Task: estimate the optB88-vdW on rev-vdW-DF2 geometries result for an ordered monolayer of the phosphonic acid C11H23O3P (R-PO(OH)2 → RPO3H* + ½ H2, R = undec-10-enyl) on bare (111)-oriented silver surface (4.63 molecules/nm², 1 per cell) (remark: not checked against measurements; noisy by about 0.05 eV).
Answer: work function of the bare surface 4.80 eV

Q: What does DFT (PBEsol) give for AuSn [No. 194] (NiAs-type, (0001)[1-100] shear, other stress components relaxed)?
A: The shear force per unit deformed area at 1.4% shear strain is 0.43 GPa, the shear force per unit deformed area at 3.5% shear strain is 1.04 GPa, the shear force per unit deformed area at 7% shear strain is 1.94 GPa, the shear force per unit deformed area at 10.5% shear strain is 2.83 GPa, the shear force per unit deformed area at 12.2% shear strain is 3.18 GPa and the shear force per unit deformed area at 14% shear strain is 3.37 GPa.

Task: estimate the PBEsol ΔSCF on r²SCAN geometries result for a Li substitutional on Al neighboring a Ge substitutional on Al (Li<sub>Al</sub>–Ge<sub>Al</sub>) in aluminum nitride (charge -1, atom: Li with 4 N at 2.01 to 2.06 Å, part of the defect) (remark: such values missed their lab check, which had only other elements).
Answer: ΔE<sub>B</sub>(Li 1s) relative to Li_Al (q = -2) 0.54 eV

Task: estimate the r²SCAN+rVV10 result for the etch step (*O)SiF3 + COF2(g) → *OCOF + SiF4(g) (COF2 breaking the last Si-O back bond; once the site has reacted with 2 HF) on amorphous SiO<sub>2</sub> slab carrying 4.1 F atoms per nm² of surface (at the silicon atom originally bound to fluorine at 1.56, 1.57 and 1.57 Å and to oxygen at 1.60 Å, with the 1.60 Å bond being cleaved, 1.45 nm² slab model) (remark: one patch of a glass that a learned potential made; one site of one small amorphous model; the surface is metastable, as it has a lower form).
Answer: change in the slab's outward dipole per simulation cell on going from the unreacted surface to the saddle point 0.01 e Å and change in perpendicular dipole moment per cell from the starting surface to the end of the step (positive towards the vacuum, any evolved gas removed) -0.14 e Å

Task: estimate the ωB97M-V/SMD//B3LYP-D4 result for the intermediate in the aqueous oxidation of the Si-Si bond of Si(OH)F-Si on an edge of a ten-atom cage cut from silicon and capped with H, as on a (100) face (a cluster model of silicon) by H2O2 with F⁻ (3 further explicit waters, etchant at 1 mol/L, its parts already together, multistep oxidation; at this point: adduct).
Answer: Si–Si(leaving group) Wiberg bond index 0.85, q<sub>IAO</sub>(central Si) 1.20 e and charge of the departing Si atom in the intrinsic atomic orbital basis -0.04 e

Q: What does PBEsol on r²SCAN geometries give for interstitially incorporated Sb in amorphous W<sub>39</sub>Si<sub>23</sub>N<sub>38</sub> (initially placed in the largest voids and relaxed, averaged over sites) (remark: the same calculation in r2SCAN missed its lab check; a learned potential made the glass; the glass settled further at some sites; single hops understate the barrier to diffusion)?
A: The migration barrier of the lowest-energy single hop, relative to its starting site is 2.05 eV and the saddle-point energy of the lowest-barrier hop relative to bulk Sb is 3.01 eV.

Task: estimate the binary-encounter-Bethe (BEB) theory on G0W0 levels//ωB97X-D3(BJ) result for gaseous Ir(acac)(C4H6) (name: (acetylacetonato)(butadiene)iridium) (remark: not checked against measurements).
Answer: k<sub>ion</sub> (Maxwellian electrons, k<sub>BT</sub> = 2 eV) 2e-15 m³/s, k<sub>ion</sub> (Maxwellian electrons, k<sub>BT</sub> = 3 eV) 1.2e-14 m³/s, k<sub>ion</sub> (Maxwellian electrons, k<sub>BT</sub> = 5 eV) 6e-14 m³/s and k<sub>ion</sub> (Maxwellian electrons, k<sub>BT</sub> = 10 eV) 2.7e-13 m³/s

Task: estimate the LAK on r²SCAN geometries result for a Zn atom (bonded to 4 O; 3.03 Å from the defect) at an O vacancy (charge 0; the missing O was bonded to 4 Zn; nearest metals Zn at 1.8 Å, Zn at 1.8 Å, Zn at 1.9 Å, Zn at 3.0 Å and Ga at 3.3 Å) in amorphous Ga-Zn oxide (Ga:Zn = 1:1) (remark: such values missed their lab check; a learned potential made the glass).
Answer: ⁶⁷Zn NMR quadrupolar coupling parameter C_Q -33.6 MHz

Q: What does ωB97M-V/SMD//B3LYP-D4 give for NH<sub>3</sub>-induced splitting of SiF<sub>3</sub>-OSiH<sub>3</sub> (SiO<sub>2</sub> model cluster) at its Si–O bond under aqueous conditions (microsolvated by 3 extra waters, 1 mol/L etchant, associative route) (remark: this method missed its lab check; another of the molecules may react from a side branch more easily)?
A: The ΔG‡ component at 25 °C from the electronic energy in vacuum is 45.8 kJ mol⁻¹, the continuum solvation contribution to the Gibbs energy of activation at 25 °C is -5.2 kJ mol⁻¹, the zero-point energy contribution to the Gibbs free energy of activation at 25 °C is -3.4 kJ mol⁻¹, the thermal enthalpy term in the activation free energy at 25 °C is 0.4 kJ mol⁻¹ and the entropy correction (-TΔS) to the Gibbs activation energy at 25 °C is -2.5 kJ mol⁻¹.

Q: What does optB88-vdW//rev-vdW-DF2 give for the reaction Al(N(CH3)2)2(iPr-amd)* → Al(N(CH3)2)(iPr-amd)* + N(CH3)2* on Al-terminated Ni2Al3(10-11) (iPr-amd: N,N'-diisopropylacetamidinate) (remark: this method puts whole depositions too far uphill)?
A: The reaction energy E<sub>rxn</sub>, non-interacting separate adsorbates is -0.78 eV.

Q: What does HSE06-D3(BJ)//r²SCAN+rVV10 give for the etch step (*N)2(*NH)Si(OH) + H2O(g) + H2O(g) → (*N)(*NH)Si(OH)2 + *NH + H2O(g) (H2O breaking the Si-N back bond (to *N), with a second H2O as the proton's relay) on β-phase Si<sub>3</sub>N<sub>4</sub> (0001) surface functionalized with OH at 6.0 groups/nm² and NH at 6.0 groups/nm² (cell area 1.50 nm²) (remark: not checked against measurements; the surface is metastable, as it has a lower form)?
A: The energy change on co-adsorbing the two unreacted molecules (negative means bound) is -1.14 eV, the reaction energy from separated reactants to separated products is 0.61 eV, the energy of the separated products relative to the separated reactants for the best site found is 0.11 eV and the final-state energy relative to the separated reactants (products still adsorbed) is 0.19 eV.

Q: What does DD-r²SCAN give for a vacant F site (Va<sub>F</sub>) in cubic calcium fluoride (net spin moment: 1 μB for charge 0, 0 μB for charge -1)?
A: The ΔQ (0/-1) is 2.13 amu^½ Å and the maximum displacement of any atom between the q = 0 and q = -1 geometries is 0.13 Å.

Task: estimate the rev-vdW-DF2 result for the band of the antisymmetric Hf-O stretch of OH bonded to two Hf (3 modes per cell) at the reacting site before the step O-H* + (O)2HfCl2* → (O)3HfCl* + HCl (earlier: HfCl4 binds at O-H and loses Cl as HCl, then the grafted group loses Cl as HCl to another O-H; one surface proton had also moved) on hydroxylated monoclinic HfO2(001), with 7.6 bridging OH per nm² (1.1 nm² cell) (remark: such values missed their lab check in r2SCAN+rVV10; less sure, as it couples to atoms that were held).
Answer: intensity-weighted average harmonic wavenumber 528 1/cm

Task: estimate the r²SCAN+rVV10 result for a surface Ru atom (bonded to 9 Ru, and to 2 C and Cr of the adsorbate; 0.2 Å above the adsorbate-free surface's top heavy atom; one of 3 alike) beside intact adsorbed Cr(CO)6 on bare Ru(0001) (coverage 0.99 per nm²) (remark: at best metastable, as a reacted form is lower).
Answer: shortest Ru–Ru bond length 2.69 Å, longest Ru-Ru bond distance 2.79 Å, shortest Ru–C bond length to the adsorbate 2.21 Å, max. Ru-C bond length (substrate-adsorbate) 2.23 Å and Ru(surface)-Cr(adsorbate) bond distance 2.77 Å

Q: What does r²SCAN+rVV10//rev-vdW-DF2 give for the reaction HCOOH* → COOH* + H* on Rh(211) precovered with 1.7 acac per nm² (1.78 nm² cell, acac: acetylacetonate) (remark: the same calculation in rev-vdW-DF2 missed its lab check on clean surfaces' barriers; no saddle, as the path falls straight to the products; the slab's lower magnetic state isn't used)?
A: The energy of the highest point on the proposed path relative to the adsorbed reactant is 0.08 eV and the height of the proposed path's energy maximum above the individually adsorbed products is 1.12 eV.

Task: estimate the DFT (r2SCAN) result for a Ti substitutional on Hf neighboring a N substitutional on O (Ti<sub>Hf</sub>–N<sub>O</sub>) in ordered Hf<sub>0.5</sub>Zr<sub>0.5</sub>O<sub>2</sub> [No. 7] (polar orthorhombic phase, Hf and Zr in alternate (001) planes, charge +3, on the O site with 2 Hf at 2.04 to 2.13 Å and 1 Zr at 2.17 Å, atom: O with 1 N at 1.45 Å, 1 Ti at 1.99 Å, 1 Zr at 2.42 Å and 1 Hf at 2.77 Å, 1.5 Å from the defect).
Answer: ground-state Bader charge of O -0.84 e and shift in the QTAIM atomic charge of O from its value in the defect-free crystal 0.48 e

Task: estimate the DFT (r2SCAN) result for interstitial H near the interface of HfO2/SiO2 on Si(001) (model 2) (0.6 Å into the Si from interface 4, the lower (001) face of Si against SiO2, bonded to 1 O at charge +1, bonded to 1 Hf + 1 Si at charge -1) (remark: one site in one model; shallow levels aren't counted; its depth differs with its charge).
Answer: ground-state charge state in the p-type limit (E<sub>F</sub> at the Si VBM) 1 e and q(E<sub>F</sub> = E<sub>C</sub>), Si -1 e

Q: What does r²SCAN+rVV10 give for the reaction Si-N + H2 → Si-H + H-N of one molecule with one Si-N bond in amorphous Hf2Si2O5N2 (mean over 3 typical bonds) (remark: this method missed its lab check on reaction energies; a learned potential made the glass; the search is unsure in glasses with a metal; many such bonds gave no path; at some sites the attacked bond doesn't fully break)?
A: The energy of reaction from the separated gas molecule and glass, negative when energetically favored is 1.33 eV.

Task: estimate the RPBE on r²SCAN geometries result for one impact of a neutral 15 eV Ar atom on initially bare Si(100), with buckled dimers (p(2×2)), after adding 10.2 Cl per nm² (incident along the normal, aimed at a point 0.1 Å from the highest Si atom, on a line that passes 1.85 Å from Cl 1.0 Å above the top and 0.10 Å from Si at the top, slab at 0 K, at the moment of the greatest force on the projectile) (remark: not checked against measurements; one trajectory, not a mean).
Answer: potential energy V (zero for the slab at rest with the projectile far away) 9.70 eV

Task: estimate the DD-r²SCAN result for the C self-interstitial neighboring a Sc substitutional on Si (C<sub>i</sub>–Sc<sub>Si</sub>) in 4H-silicon carbide [No. 186] (charge-state-specific ground-state geometry) (remark: not checked against measurements).
Answer: trace of the relaxation volume tensor for q = +1, E<sub>F</sub> at the VBM 19.4 Å³, Ω<sub>rel</sub> for q = +1 with E<sub>F</sub> at the conduction-band minimum 19.9 Å³, linear strain dependence of the formation energy under in-plane biaxial tension on (001), defect charge +1, Fermi level pinned at the valence band edge -792 meV/%, lowest slope of formation energy vs. tensile strain among defect orientations, uniaxial stress along [100], charge +1, Fermi level at the valence band maximum -354 meV/% and strain coefficient of the formation energy (tension positive) for uniaxial loading along [100] with free lateral relaxation, most positive over orientations, charge +1, Fermi level at E<sub>V</sub> -239 meV/%

Q: What does PBEsol on HSE06 geometries give for a Mg substitutional on Ga neighboring a Mg substitutional on Ga (Mg<sub>Ga</sub>–Mg<sub>Ga</sub>) in gallium(III) nitride (charge -1, spin 1/2, about Cs symmetry, nucleus: N with 2 Ga at 1.93 Å and 2 Mg at 2.10 to 2.14 Å, with the most spin)?
A: The isotropic part of the nitrogen-14 hyperfine tensor is 8.87 MHz, the dipolar hyperfine coupling T of ¹⁴N (A∥ = A<sub>iso</sub> + 2T) is 17.7 MHz, the e²Qq/h (¹⁴N) is 1.65 MHz and the Voronoi spin population of the atom is 0.389 electrons.

Task: estimate the r²SCAN+rVV10 result for the reaction Si-C + HBr → Si-Br + H-C of one molecule with one Si-C bond in amorphous SiOCN (hydrogen content 11 at.%, cell composition Si<sub>40</sub>O<sub>40</sub>N<sub>18</sub>C<sub>10</sub>H<sub>14</sub>) (before the molecule arrives at one representative 1.84 Å Si–C bond, attacked Si coordinated by 1 O and 3 C, leaving C by 2 H and 2 Si at 105°, 109° and 114° to that bond) (remark: the glass is a bond-switching model).
Answer: Bader effective charge of the Si being attacked 2.88 e and net Bader charge on the departing C -1.48 e

Q: What does DFT (PBEsol) give for Mo/Pt(111) (single Mo adatom, 0.25 ML N) (remark: the same calculation in r2SCAN+rVV10 missed its lab check on metal adatoms; the adatom is metastable, as it's lower once it enters or rearranges the surface; the added element's arrangement is assumed)?
A: The energy change on adsorbing an isolated atom on the surface (negative if bound) is -5.859 eV.

Task: estimate the PBEsol + non-self-consistent spin-orbit coupling on rescaled r²SCAN geometries result for a freestanding 3.04-nm-thick (111)-oriented thin film of zirconium mononitride [No. 225] (thickness 23 atomic layers, two Zr-terminated surfaces, T = 300 K, I ∥ [10-1]) (remark: not checked against measurements; functionals differ widely on its moments; run without spin, though it may be magnetic).
Answer: width-normalised Sharvin conductance G<sub>Sh</sub>/W 28.0 G₀/nm, Sharvin conductance per unit cross section G<sub>Sh</sub>/A 0.717 ×10¹⁵ S/m², bulk-normalized ballistic conductance per area 0.629 and electrical conductivity normalized to the bulk value for the same constant relaxation time 0.358

Task: estimate the LAK on r²SCAN geometries result for an O atom (bonded to 4 In; 3.56 Å from the defect) at an O vacancy holding one H (charge -1; as H on metal; the missing O was bonded to 1 In and 2 Ga; nearest metals Ga at 1.9 Å, Ga at 2.0 Å, In at 2.3 Å, In at 3.0 Å and Zn at 3.5 Å) in amorphous In-Ga-Zn-O (In:Ga:Zn = 2:1:1) (remark: such values missed their lab check; a learned potential made the glass; it may ionize in a larger cell; metals trap two of the electrons, and in HSE06 such forms are almost never as stable as charge +1).
Answer: oxygen-17 quadrupolar coupling C_Q 1.28 MHz

Task: estimate the LAK on r²SCAN geometries result for an O atom (bonded to 1 Ga and 3 Zn; 3.05 Å from the defect) at an O vacancy holding one H (charge -1; as H on metal; the missing O was bonded to 2 Ga and 1 Zn; nearest metals Zn at 1.8 Å, Ga at 1.9 Å, Ga at 2.1 Å, Zn at 2.7 Å and Ga at 3.4 Å) in non-crystalline Ga-Zn oxide of metal composition Ga:Zn = 1:2 (remark: such values missed their lab check; a learned potential made the glass; metals trap two of the electrons, and in HSE06 such forms are almost never as stable as charge +1).
Answer: oxygen-17 quadrupolar coupling C_Q 2.10 MHz

Task: estimate the r²SCAN with half a core hole result for an O atom (neighbours Ga at 1.84 Å (which has 5 O), Ga at 1.84 Å (4 O)) in amorphous In-Ga-Zn oxide (In:Ga:Zn = 2:3:1) (defect-free, quenched sample 7, 1 eV broadening, energy scale calibrated to ZnO's measured peak) (remark: not checked against measurements; a learned potential made the glass).
Answer: peak absorption cross section at the oxygen K edge (1st peak out of 4) 1.15 Mb, O K-edge XAS intensity at the top of peak 2 of 4 (as a cross section) 0.96 Mb, photoabsorption cross-section σ at the 3rd of 4 O K-edge peaks 0.73 Mb and O K-edge XAS peak cross-section (peak 4 of 4) 0.53 Mb

Task: estimate the optB86b-vdW on r²SCAN geometries result for interstitial In (In<sub>i</sub>) diffusion in dimolybdenum carbide [No. 60] (b > c > a) (remark: not checked against measurements).
Answer: diffusion barrier along [001] 0.55 eV, activation energy for migration in three dimensions 1.75 eV and highest saddle-point energy along the In diffusion path relative to bulk In 8.14 eV

Q: What does r²SCAN+rVV10 give for an F atom (in F5Mo; bonded to Mo; F-Mo 1.86 Å) of reacted MoF6 (split into F5Mo (on O and Y) and F (on Y)) on (111)-oriented bixbyite Y<sub>2</sub>O<sub>3</sub> with a bare surface (surface coverage 0.52 nm⁻²) (remark: other products may be lower)?
A: The Δz above the uppermost heavy atom of the adsorbate-free surface is 3.8 Å.

Q: What does ωB97M-V/C-PCM//B3LYP-D4 give for the aqueous Zr(OH)<sub>3</sub>-OZr(OH)<sub>3</sub> + F⁻ reaction (Zr–O cleavage, ZrO<sub>2</sub> cluster model) (pathway with the entering group first bound to the metal, at 1 M etchant with 4 more explicit waters) (remark: this method missed its lab check; includes the metal's uptake of water; the metal may hold too few waters; forms with a further bridge, which can be much lower, were left out)?
A: The free energy of the pre-reaction complex with respect to the isolated reactants at 25 °C is -131.7 kJ mol⁻¹, the G(TS1) − G(separated reactants) for Zr–F formation at 25 °C is -102.1 kJ mol⁻¹, the relative Gibbs energy ΔG of the intermediate (bond uncleaved, incoming non-water group bound to the metal, 25 °C, separated reactants as zero) is -178.3 kJ mol⁻¹, the G(TS2) − G(separated reactants) for the Zr–O bond-breaking step at 25 °C is -124.3 kJ mol⁻¹ and the Gibbs free energy change from the separated reactants to the product complex at 25 °C is -153.8 kJ mol⁻¹.

Q: What does LAK on r²SCAN geometries give for a Zn atom (bonded to 4 O; 2.29 Å from the defect) at an O vacancy (charge +2; the missing O was bonded to 1 In and 2 Zn; nearest metals In at 2.2 Å, Zn at 2.3 Å, Zn at 2.5 Å, In at 3.2 Å and In at 3.7 Å) in non-crystalline In-Zn oxide of metal composition In:Zn = 5:1 (remark: such values missed their lab check; a learned potential made the glass)?
A: The ⁶⁷Zn NMR quadrupolar coupling parameter C_Q is 39.9 MHz.

Q: What does r²SCAN with semicore states give for an O atom (bonded to 4 In at 2.12 to 2.36 Å) in amorphous In2O3 (defect-free, quenched sample 7) (remark: such values missed their lab check; a learned potential made the glass)?
A: The oxygen-17 quadrupolar coupling C_Q is -3.06 MHz.